First-principles data

formula  space group  case  functional  remark  result
H-terminated 4H-SiC(0001) (one H per surface Si atom)  -  etch step (*C)SiF3 + HF(g) → *CH + SiF4(g) (HF breaking the last Si-C back bond; once the site has reacted with 2 HF), supercell cross-section 0.98 nm²  HSE06-D3(BJ)//r²SCAN+rVV10  not checked against measurements; on the hexagonally stacked one of this polytype's two terraces  E_ads = E(surface + reactant) − E(surface) − E(reactant) -0.21 eV
Si(001)-2×1 with H termination  -  reaction GeH3SiH3(g) + H* → GeH3* + SiH4(g) (exchange with a surface group; the molecule's Ge atom gives one of its own H atoms to the leaving group, and takes the surface's) at a surface Si atom, slab area 2.36 nm² per cell  rev-vdW-DF2//r²SCAN+rVV10  not checked against measurements  E(pre-reaction complex) − E(surface) − E(gas-phase reactant) -0.38 eV; reaction energy after byproduct desorption, relative to the separated reactants -0.32 eV; net energy change for adsorption plus surface reaction, starting from separated reactants and excluding product desorption -0.48 eV; desorption energy of the gas-phase product 0.17 eV
tantalum carbide TaC  Fm-3m  niobium replacing tantalum  optB86b-vdW on r²SCAN geometries  not checked against measurements  Nb impurity formation energy, referenced to bulk Nb and bulk Ta 0.05 eV
β-Si3N4  P6_3/m  carbon replacing nitrogen next to magnesium replacing silicon, charge 0, spin 1/2, on the N site with 3 Si at a mean 1.73 Å, about C1 symmetry, nucleus: Si with 4 N at 1.71 to 1.89 Å, 2.68 Å from the atom with the most spin  DD-PBE0 on HSE06 geometries  the isotropic part lacks core polarization  Fermi-contact hyperfine coupling a for silicon-29 -18.3 MHz; anisotropic ²⁹Si hyperfine constant b (A∥ = a + 2b) -2.09 MHz